DFT results

## Sc4AgZn3(12-38) surface (R-3m)
r2SCAN meta-GGA results
surface energy γ: 1.49 J m⁻²

## Na2SnSe3 (P21/c)
HSE06 hybrid DFT results
magnetization M: 0.00 Bohr magnetons per atom

## MnCu8 (I4/mmm)
r2SCAN+rVV10 results
formation energy from the elements: 0.00 eV/atom

## Cs2MnCl5 (P4/mmm)
r2SCAN+U+rVV10 results
shear modulus μ: 9 GPa
elastic modulus (E): 22 GPa

## Ca2GaSnN (P21/m)
HSE06 hybrid DFT results
calculated VBM–CBM gap: 0.00 eV

## Sc2Co2Ni15 (R-3m)
r2SCAN meta-GGA results
magnetization M: 0.59 Bohr magnetons per atom

## inverse spinel Zn2SnO4(0 0 1) surface (Imma)
r2SCAN meta-GGA results
surface energy γ: 1.39 J m⁻²

## LiEr3In4 (P4/mmm)
r2SCAN+rVV10 results
elongation ratio of the Wulff shape: 1
flatness of the crystal's equilibrium form: 1.09
relative area of the most exposed facet family in the Wulff construction: 32 %
average surface energy of the equilibrium crystal shape: 1.09 J m⁻²
ΔEf (5 nm particle): -0.344 eV/atom
degree of sphericity of the equilibrium crystal habit: 0.94

## NbNiOs (P63/mmc)
r2SCAN+rVV10 results
shear modulus μ: 130 GPa
elastic modulus (E): 339 GPa

## Y5Ag2Sb(0 0 1) surface (I4/mcm)
r2SCAN+rVV10 results
work function Φ: 3.68 eV

## TiZn8Ge3Si4P16 (I-4)
r2SCANh results
calculated E_gap with SO coupling: 1.72 eV
ρ: 3.71 g cm⁻³
decomposition energy ΔEd (compound minus competing phases): 46 meV per atom

## LaNi4Bi12 (Im-3)
r2SCAN+rVV10 results
shear modulus μ: 21 GPa
elastic modulus (E): 59 GPa

## AlSe (R-3m), (0001) surface
r2SCAN+rVV10 results
ionization potential (IP): 5.76 eV

## Mg2Zn3SeS4 (Cm)
G0W0 with spin-orbit coupling results
calculated VBM–CBM gap: 3.80 eV

## BaSrCaWO6 (Pc)
r2SCAN meta-GGA results
K0: 124 GPa

## Ta2WSn(1 1 0) surface (P42/mmc)
r2SCAN meta-GGA results
surface energy γ: 2.30 J m⁻²